Calculated properties

KRbCu$_2$ZrTe$_4$ (P2, monoclinic); hybrid DFT (HSE06); average Cu-site bond length (4 nearest neighbors) 2.684 Å